Simulation summary

crystal & symmetry & theory & spectral width of the hyperbolic regime [eV] & ⟨ε_2^inter⟩ (800–2500 nm) \\
\hline
AlGaAuCa & C2/m, #12 & DFT-r2SCAN & 0.00 & 25 \\
Pd6ScLi5 & Cmmm, #65 & DFT-r2SCAN & 0.00 & 25 \\